Computed values

Within r²SCAN, Pd2MnGa (I4/mmm) is found to have a Pd-4d N(E_F) per eV per Pd atom of 0.27, a Mn-3d N(E_F) per eV per Mn atom of 0.21, a Ga-4s N(E_F) per eV per Ga atom of 0.053 and a Ga-4p N(E_F) per eV per Ga atom of 0.49.
Ru₂MoAl (P4/mmm) was studied in r²SCAN, where its Ru-4d N(E_F) per eV per Ru atom equals 0.48, its Mo-4d N(E_F) per eV per Mo atom equals 1.03 and its Al-3p N(E_F) per eV per Al atom equals 0.067.
La₂Pt₄Ga₃Si (P4̄m2) was studied in r²SCAN, where its La-5d N(E_F) per eV per La atom equals 0.67, its La-4f N(E_F) per eV per La atom equals 0.073, its Pt-5d N(E_F) per eV per Pt atom equals 0.36, its Ga-4s N(E_F) per eV per Ga atom equals 0.055, its Ga-4p N(E_F) per eV per Ga atom equals 0.50 and its Si-3p N(E_F) per eV per Si atom equals 0.21.
Within r²SCAN, Mo₄Rh₂Ir₃ (C2/m) is found to have a Mo-4d N(E_F) per eV per Mo atom of 0.86, a Rh-4d N(E_F) per eV per Rh atom of 0.56 and an Ir-5d N(E_F) per eV per Ir atom of 0.53.